Formula  Space group  System  Theory  Computed band gap [eV]  measured
LiCaIrH6  F-43m  -  HSE06 hybrid DFT  4.82  -
Pt2Ge  I4/mmm  -  HSE12  0.00  -
LaSc2In3  P4/mmm  lattice parameters set to LaY2In3 values  r2SCAN meta-GGA  0.00  -
ordered Cd0.2Hg0.2Zn0.6S  R3m  -  HSE06 hybrid DFT  1.89  -
BaSrNCl  R3m  -  DD-PBE0  2.86  -
FeCuP  P4/nmm  -  rev-vdW-DF2  0.00  -
RuS2  Pnnm  -  WC  0.67  RuS2 (Pa-3): band gap 1.38 eV
Cs2AgAuTe2  P-6m2  +1% uniaxial strain parallel to [0001]  HSE06 hybrid DFT  0.28  -